Calculated properties

Formula, Case, Method, Remark, +2/+1 thermodynamic transition level with respect to the VBM of bixbyite In₂O₃ [eV], +2/0 thermodynamic transition level with respect to the VBM of bixbyite In₂O₃ [eV]
O vacancy near the interface of a-Al₂O₃ on In₂O₃(001) in the bixbyite (Ia-3) structure, "d = 5.1 Å from interface 2 into a-Al₂O₃, local coordination 3 × Al", HISS, one site in one model; one charge is only metastable; a nearby site is lower; a lower state of another sort isn't counted; the defect moves or rebonds away from this site; a lower structure may be missing; the same calculation in HSE06 missed its lab check, 5.21, 4.83